Calculated properties

Mg2In2SeS4 in P-3m1, interstitial hydrogen atom by the study of a defect (r²SCAN+rVV10, against HSE06's band edges) → defect formation energy for a midgap Fermi level, minimized over the allowed atomic chemical potentials 1.13 eV
KNi3Si6 in P-3m1, (0001) surface, no spin by r²SCAN+rVV10 → WF 2.01 eV
ZrFeCo (211) in Imma by DFT-r2SCAN → WF 3.87 eV
arsenic(V) oxide (As2O5) in P21/c by DFT-HSE06 → E_form -1.06 eV per atom; vs experiment: As2O5 (P212121): formation enthalpy = -221.1 kcal/mol (298 K)